compound, symmetry, system, functional, remark, result
reaction of CH3C(O)OOH with GeH(GeH3)(SiH3)2 in water to give CH3COOH and GeH(SiH3)2(OGeH3), -, "un-ionized molecules at 1 M in pure water, without explicit solvation", r²SCAN-D4/SMD//B3LYP-D4, checked against only a few measurements, free-energy change ΔG from reactants to products at 25 °C -316.9 kJ/mol
C solute at the bcc Mo Σ7 (321)[-111] STGB, -, boundary loaded with 1.08 solute atoms per nm², PBEsol, the same calculation in r2SCAN missed its lab check, energy change on moving the solute from its most stable bulk Mo site to the most stable segregation site (negative if bound) -1.84 eV
the gas-phase dissociative electron attachment e⁻ + CF3CF2CH3 → C2F5⁻ + CH3, -, "parent molecule: 1,1,1,2,2-pentafluoropropane", r²SCAN-D4//ωB97X-D3(BJ), not checked against measurements, thermochemical threshold Eth(0 K) 2.24 eV
gas-phase ion-pair formation e⁻ + SnMeBr2 → SnBr2⁻ + CH3⁺ + e⁻, -, -, r²SCAN-D4//ωB97X-D3(BJ), not checked against measurements, thermochemical threshold Eth(0 K) 9.33 eV
gas-phase DEA pathway of P(NH2)2 with P(NH2)⁻ as the ionic fragment and NH2 as the neutral fragment, -, -, CCSD(T)//ωB97X-D3(BJ), not checked against measurements, thermochemical threshold Eth(0 K) 2.69 eV
alpha-aluminum(III) oxide, -, "W_i, most stable geometry for each charge state", DD-r²SCAN, not checked against measurements, (+1/+2) charge transition level above the VBM 6.65 eV; pressure coefficient of ε(+2/+1) − EV -8 meV/GPa; ∂(E_CBM − ε(+2/+1))/∂P 58 meV/GPa
polar o-phase of ZrO2 (space group Pca2_1) doped with Ta at 12.5% of cation sites and charge-balanced by vacancies on 3.12% of cation sites, -, "fully relaxed (zero stress), one Zr27Ta4O64 SQS realization, single ferroelectric domain, Voigt axes 1 ∥ long lattice vector and 3 ∥ P counted from fluorite", r2SCAN, not checked against measurements, C44 76 GPa; C55 76 GPa; C66 112 GPa
zincblende gallium monoarsenide, F-43m, "V_Ga, charge -3, atom: Ga with 4 As at 2.42 to 2.49 Å, 3.9 Å from the defect", PBEsol ΔSCF on r²SCAN geometries, "such values missed their lab check, which had only other elements; one k-point can split like atoms by about 0.3 eV", Ga 2p core-level shift (CLS) referenced to the ideal bulk crystal -0.77 eV
the gas-phase dissociation ReO2Cl2⁺ → ReOCl2 + O⁺, -, -, ωB97M-V//ωB97X-D3(BJ), not checked against measurements, 0 K dissociation energy 10.18 eV
amorphous InGaZnO4, -, "O atom (bonded to 3 In; 3.30 Å from the defect) at an O vacancy (charge 0; the missing O was bonded to 3 In and 1 Zn; nearest metals Zn at 1.6 Å, In at 1.6 Å, In at 2.3 Å, In at 2.5 Å and Ga at 3.6 Å)", LAK on r²SCAN geometries, such values missed their lab check; a learned potential made the glass, NQCC C_Q for ¹⁷O 4.36 MHz
the reaction CH3C(C)C* → CH2C(C)C* + H* on Ru(10-15), -, -, optB88-vdW//rev-vdW-DF2, not checked against measurements, reaction energy with each species adsorbed separately -0.05 eV
CH2NH2 on Ni/Si-terminated NiSi(111), -, -, r²SCAN+rVV10//rev-vdW-DF2, the same calculation in rev-vdW-DF2 missed its lab check, "energy of formation from CH4(g), NH3(g) and H2(g) -0.11 eV"
"HfO2:Sm (Pca2₁, 6.25% cation-site substitution, 1.56% of O sites vacant for charge balance)", -, "cell and ions relaxed to zero stress, single Hf30Sm2O63 SQS cell", HSE06, not checked against measurements, a-axis lattice constant 5.269 Å; lattice parameter b 5.056 Å; lattice parameter c 5.097 Å
pristine NiAl (110) facet, -, "C atom (bonded to 2 O and C) of intact adsorbed EtCOOH, at a coverage of 1.08/nm²", PBEsol ΔSCF on r²SCAN+rVV10 geometries, "its lab check passed, but had no case like this", "EB(C 1s) (EF = 0, calibrated to one experimental line) 287.68 eV"
gaseous IrI, -, name: iridium monoiodide, B2GP-PLYP-D3(BJ)//ωB97X-D3(BJ), not checked against measurements, IE_v 8.46 eV
Si dangling bond (backed by two N and one O) with P in place of the Si near the interface of SiO2 on Si3N4, -, "within non-crystalline Si3N4, 0.7 Å from interface no. 2", r2SCAN, one site in one model; the glass itself may hold the carrier; the same calculation in HSE06 missed its lab check, "trap energy ET − EV for the -1/-2 transition, with respect to the a-Si3N4 valence band 3.07 eV"